crystal	symmetry	method	mean nearest-neighbour (NN) distance of cesium for a coordination number of 10 [Å]
monoclinic cesium germanium trichloride (CsGeCl$_{3}$)	P2$_{1}$/m, #11	DFT-PBEsol	3.603